With r²SCAN, we obtain for a neutral Si-on-C antisite (site 2 of 8) in TaSi7C8 (Cm) (32-atom cell) a mean outward shift of the defect site's first shell of neighbours of 0.311 Å and a largest shift of a host atom of 0.340 Å. With r²SCAN, we obtain for a neutral P vacancy (site 4 of 4) in Ga2AlP2As (P1) (24-atom cell) a mean outward shift of the defect site's first shell of neighbours of -0.116 Å and a largest shift of a host atom of 0.446 Å. With r²SCAN, we obtain for the point defect Na_In[0] (site 2 of 2) in monoclinic Na2In2GeSe6 (Cc) (supercell of 44 atoms) a mean outward shift of the defect site's first shell of neighbours of 0.150 Å and a largest shift of a host atom of 0.735 Å. Calculations on the point defect V_Zn[0] (next to 1 Y, 6 Zn and 7 Zr) in orthorhombic YZr5Zn6 (Immm) (supercell of 24 atoms) with r²SCAN (remark: doubtful: the result may have an error that comes from the set-up or the analysis) yield a mean outward shift of the defect site's first shell of neighbours of -0.031 Å. With r²SCAN, we obtain for a neutral Se-on-P antisite in a sheet of ZnPSeS2 (30-atom cell) (remark: doubtful: the cell, or its vacuum, may be too small for this result) a mean outward shift of the defect site's first shell of neighbours of 0.275 Å and a largest shift of a host atom of 0.800 Å. With r²SCAN, we obtain for the point defect Al_Y[0] in tetragonal Y2NiAl8 (P4/mmm) (supercell of 33 atoms) a mean outward shift of the defect site's first shell of neighbours of -0.090 Å and a largest shift of a host atom of 0.122 Å. With r²SCAN, we obtain for the point defect As_Ga[0] in tetragonal GaAlAsSb (P-4m2) (supercell of 32 atoms) a mean outward shift of the defect site's first shell of neighbours of 0.124 Å and a largest shift of a host atom of 0.153 Å. With r²SCAN, we obtain for the point defect Cu_Pt[0] (next to 4 Hf and 8 Pt) in tetragonal HfPt6Cu (P4/mmm) (supercell of 32 atoms) a mean outward shift of the defect site's first shell of neighbours of -0.028 Å and a largest shift of a host atom of 0.045 Å. Calculations on the point defect Ta_Pt[0] in tetragonal TaPt (P4/nmm) (supercell of 32 atoms) with r²SCAN yield a mean outward shift of the defect site's first shell of neighbours of 0.007 Å and a largest shift of a host atom of 0.143 Å. Calculations on a neutral Nb vacancy in ScNbSi (I4/mmm) (30-atom cell) with r²SCAN yield a mean outward shift of the defect site's first shell of neighbours of -0.064 Å and a largest shift of a host atom of 0.238 Å. Calculations on the point defect Ga_Cu[0] in monoclinic InCuGa2O4 (C2/m) (supercell of 32 atoms) with r²SCAN yield a mean outward shift of the defect site's first shell of neighbours of 0.178 Å and a largest shift of a host atom of 0.254 Å. With r²SCAN, we obtain for a neutral Sb vacancy in ZrNbSb (I4/mmm) (30-atom cell) a mean outward shift of the defect site's first shell of neighbours of -0.164 Å and a largest shift of a host atom of 0.301 Å.